When a surface Ga atom (bonded to 4 O; 1.8 Å below the adsorbate-free surface's top heavy atom) beside reacted Si2Cl6 (split into Cl4Si2 (on O) and 2 × Cl (on Ga)) on bare (010)-oriented β-Ga2O3 surface (surface coverage 0.73 nm⁻²) is calculated with r2SCAN+rVV10 (remark: the surface is metastable, as it has a lower form; other products may be lower), the shortest bond length Ga-O is 1.85 Å and the longest bond length Ga-O is 2.00 Å.
We ran r2SCAN+rVV10 on the band of the symmetric N-H stretch of NH2 bonded to two Hf (one mode per cell) at the reacting site before the step N-H* + SiMe3(NMe2) → N-SiMe3* + HNMe2 on aminated monoclinic HfO2(001) with 3.8 bridging NH2 and 3.8 bridging OH per nm² (computational cell 1.1 nm² in area) (remark: such values missed their lab check in r2SCAN+rVV10) and found that its harmonic wavenumber is 3474 cm-1, its anharmonic wavenumber (Morse estimate) is 3316 cm-1 and its harmonic wavenumber with D in place of H is 2512 cm-1.
We ran rev-vdW-DF2 with HSE06 band edges on a Be-for-Hf substitution in ordered Hf0.5Zr0.5O2 (P-1) (chemically ordered alloy, elemental reservoirs (Δμi = 0 for all species)) (remark: not checked against measurements) and found that its formation energy with Fermi level in mid gap is 5.44 eV and its most stable charge with Fermi level in mid gap is -2 e.
We ran HSE06-D3(BJ)//r2SCAN+rVV10 on the reaction PH3(g) → PH2* + H* (dissociative adsorption; PH2 goes to the Al atom and H to the Sb atom) at two bonded surface atoms (bare Al and bare Sb) on adsorbate-free AlSb(110) (slab model with a 1.61 nm² lateral cell) (remark: not checked against measurements) and found that its adsorption energy before reaction (negative if bound) is -1.15 eV, its reaction energy (from the separated reactants to the product) is -0.32 eV and its reaction energy (from the separated reactants to the product, at the best site found) is -0.71 eV.
When an O-for-S substitution in molybdenite (molybdenum(IV) sulfide) (P63/mmc) (2H polytype, at the measured lattice, charge 0, C3v symmetry, local vibrational mode: the 3rd highest of 3, mostly of atoms other than the defect's O, in a phonon gap) is calculated with DFT (PBEsol) (remark: its lab check passed, but had no case like this), the harmonic wavenumber is 245 cm-1.
When an O vacancy next to a P-for-Si substitution in zircon (ZrSiO4) (charge 0, spin 1/2, about Cs symmetry, nucleus: Si with 4 O at 1.62 to 1.63 Å, 7.3 Å from the atom with the most spin) is calculated with HSE06 hybrid DFT (remark: the isotropic part lacks core polarization), the isotropic ²⁹Si hyperfine coupling a is -7.07 MHz and the axial ²⁹Si hyperfine coupling b (A∥ = a + 2b) is -0.45 MHz.
We ran r2SCAN+rVV10 on the band of the Si-O stretch of OH bonded to Si and Y (one mode per cell) at the reacting site after the step Y-O-H* + HfCl4 → Y-O-HfCl3* + HCl (earlier: YCp3 binds at O-H and loses Cp as CpH, then H2O replaces the grafted group's Cp with OH, releasing CpH (twice)) on (101)-oriented alpha-cristobalite SiO2 with 4.9 Q3 Si-OH surface sites per nm² (computational cell 1.6 nm² in area) (remark: not checked against measurements; one OH had gained or lost an atom beforehand, which the equation doesn't show; the product may have lower forms) and found that its infrared intensity (per cell, field normal to the surface) is 17 km/mol.
We ran LC-ωPBE-D3(BJ)/SMD//B3LYP-D4 on HF-mediated In–O bond scission in [In(OH)3–OSi(OH)3]⁻ (In silicate cluster model) in water (3 additional explicit H₂O, etchant at 1 mol L⁻¹, path starting with binding of the new group at the metal center) (remark: this method missed its lab check; the metal has fewer neighbors than in many solids, so may react far more easily than its film; the metal may hold too few waters; ωB97M-V's barriers on metals are below measured ones; forms with a further bridge, which can be much lower, were left out) and found that its Gibbs energy barrier at 25 °C (largest rise from the reactants or any minimum reached first) is 25.9 kJ/mol and its log10 of the Eyring rate per bond in s⁻¹ (25 °C, 1 mol/L of etchant) is 8.3.
When an In atom (bonded to 6 O at 2.10 to 2.47 Å) in amorphous mixed oxide of indium, gallium and zinc in the atomic proportions 1:4:1 (quenched structure 8, no defects) is calculated with r2SCAN meta-GGA (remark: such values missed their lab check, which had only other elements; a learned potential made the glass), the quadrupole coupling C_Q of ¹¹⁵In is 161 MHz and the field-gradient asymmetry η is 0.27.
We ran RPBE on r2SCAN+rVV10 geometries on Ga single atom + V_S(top) + V_S(bottom), nearest pair, in free-standing 1T-ZrS2 monolayer (remark: not checked against measurements; may not be converged; the empty opening is metastable; assumes that the spin changes freely) and found that its barrier to pass through the sheet from where it lands is 0.82 eV.
When a Na-for-Ir substitution in tetragonal IrO2 (iridium dioxide) (P42/mnm) (element-rich limits at μi = μi(pure element) or where a vacancy formation energy reaches zero, other compounds neglected) is calculated with PBEsol on r2SCAN geometries (remark: not checked against measurements), the solution energy (Ir-rich, Na from bulk Na) is -0.18 eV and the solution energy (O-rich, Na from bulk Na) is -2.84 eV.
We ran optB88-vdW//rev-vdW-DF2 on Hf(CH3O)(MeCp)2(CH3) adsorbed on Hf/N-terminated HfN(100) (remark: the same calculation in rev-vdW-DF2 missed its lab check on binding energies) and found that its harmonic free energy of adsorption at 10 Pa (200 °C) is -1.01 eV, its harmonic free energy of adsorption at 10 Pa (300 °C) is -0.69 eV and its harmonic free energy of adsorption at 10 Pa (400 °C) is -0.37 eV.
We ran PBEsol at r2SCAN's lattice on H at an interstitial site next to a Te-for-As substitution in zincblende gallium(III) arsenide (charge 0, C3v symmetry, local vibrational mode: the highest of 2, mainly a stretch of Ga-H) and found that its harmonic wavenumber (64-site cell, one k-point) is 1574 cm-1.
We ran r2SCAN+rVV10 on the band of the in-plane vibration of H bonded to three Mo (mixed with the up-and-down vibration of H bonded to three Mo; 2 modes per cell) at the reacting site after the step OMe* → H2C=O* + H* (earlier: OMe is adsorbed alone) on pristine Mo(110) slab (computational cell 1.1 nm² in area) (remark: such values missed their lab check in r2SCAN+rVV10; the product may have lower forms) and found that its harmonic wavenumber of the band's lowest mode is 818 cm-1 and its harmonic wavenumber of the band's highest mode is 828 cm-1.
When an added Ru atom in Ru2Si (Pnma) (having taken the site of one Si, which it pushed off) is calculated with r2SCAN + dilute-defect thermodynamics (remark: not checked against measurements; may depend on the cell's size), the effective formation energy at low temperature (stoichiometric crystal) is 3.62 eV.
When the gas-phase protolysis Hf(OH)F3 + H2O → Hf(OH)2F2 + HF is calculated with collision-limit rate theory on CCSD(T)//ωB97X-D3(BJ) (remark: the same calculation in ωB97M-V missed its lab check on rates; no saddle was found, and the real rate may be far lower), the log10 of an upper bound on the rate constant in cm³ molecule⁻¹ s⁻¹ (100 °C, high-pressure limit) is -15.0, the log10 of an upper bound on the rate constant in cm³ molecule⁻¹ s⁻¹ (200 °C, high-pressure limit) is -13.7, the log10 of an upper bound on the rate constant in cm³ molecule⁻¹ s⁻¹ (300 °C, high-pressure limit) is -12.8 and the log10 of an upper bound on the rate constant in cm³ molecule⁻¹ s⁻¹ (400 °C, high-pressure limit) is -12.1.
We ran HSE06 ΔSCF on r2SCAN+rVV10 geometries on a surface Si atom (bonded to 3 Si, and to C of the adsorbate; 2.0 Å below the adsorbate-free surface's top heavy atom) beside reacted InMe3 (split into C2H6BrIn (with Br from the slab, with no bond to the surface) and CH3 (on Si)) on 2×1-reconstructed Si(100) slab with both atoms of every dimer singly Br-terminated (surface coverage 0.85 nm⁻²) (remark: its lab check passed, but had no case like this; other products may be lower) and found that its core-level Si 2p3/2 binding energy (from the vacuum level of the adsorbate-free surface, calibrated to one measured line) is 104.87 eV and its core-level Si 2p3/2 binding-energy shift (relative to the substrate's own line) is 0.06 eV.
When a freestanding 1.07-nm-diameter nanowire oriented along the [0001] direction of hexagonal Ti (titanium) (P63/mmc) (24 atoms/cell) is calculated with PBEsol on rescaled r2SCAN geometries (remark: this method missed its lab check on elements' work functions), the work function is 3.40 eV.
We ran DD-PBE0 on HSE06 geometries on a Zr-for-Al substitution next to a F-for-O substitution in alpha-aluminium oxide (R-3c) (charge -1, spin 1/2, about C1 symmetry, nucleus: O with 4 Al at 1.88 to 1.98 Å, 3.3 Å from the atom with the most spin) and found that its isotropic ¹⁷O hyperfine coupling a is -39.2 MHz, its axial ¹⁷O hyperfine coupling b (A∥ = a + 2b) is -5.06 MHz, its quadrupole coupling eQVzz/h of ¹⁷O is 2.31 MHz and its net spin on the atom (in its Voronoi cell) is 0.056 electrons.
When a C atom (bonded to 3 H and Si; one of 3 alike) of intact adsorbed SiMe3Cl on clean GaN(10-10) (surface coverage 1.01 nm⁻²) is calculated with r2SCAN ΔSCF on r2SCAN+rVV10 geometries (remark: its lab check passed, but had no case like this; at best metastable, as a reacted form is lower), the core-level C 1s binding energy (from the vacuum level of the adsorbate-free surface, calibrated to one measured line) is 289.66 eV.
When Ru segregated to the coincidence interface between Ir(111) and TiN(001) (solute on an Ir site, 3.4 Å from the interface, 1.02 nm²/solute, 16:11 matched surface cells, rotated 4.3°, TiN strained by 3.6%/0.3%) is calculated with r2SCAN meta-GGA (remark: not checked against measurements; an idealized interface, with no sites tried inside the TiN), the segregation energy from a substitutional site in bulk Ir (negative if bound) is 0.02 eV.
When a C-for-Si substitution next to an Al-for-Si substitution in beta-trisilicon tetranitride (total spin moment of 1 μB in the 0 charge state and 0 μB in the -1 charge state, with a metastable structure in the 0 charge state) is calculated with HSE06 hybrid DFT, the mass-weighted displacement ΔQ between the charge states (0/-1) is 1.12 amu^½ Å and the largest displacement of an atom between the charge states (0/-1) is 0.11 Å.
We ran rev-vdW-DF2 on (CH3)3CNH2 on PF3/Rh(111) at a precoverage of 3.0 PF3/nm² (slab area 1.01 × 10⁻¹⁴ cm² per cell) and found that its net Bader charge on the adsorbate is 0.24 e, its work function change on adsorption is -0.89 eV and its highest harmonic wavenumber of the adsorbate is 3335 cm-1.
When an unsupported (101) nanosheet comprising 6 cationic layers of t-Hf0.5Zr0.5O2 (P42/nmc) (indexed on a 3.6 × 3.6 × 5.2 Å cell, Hf and Zr in alternate planes, with 2 H2O taken up on each face, doped with 2 Gd for Hf and 1 O vacancy per 45 Å² cell, dopants in the second cation layer at the face with the higher vacuum level before doping) is calculated with r2SCAN on r2SCAN+rVV10 geometries (remark: the same calculation in r2SCAN+rVV10 missed its lab check; includes a lasting rearrangement of the host; includes a move of the O vacancy to the surface), the segregation energy from the film's middle (negative if favorable) is -0.147 eV per Gd.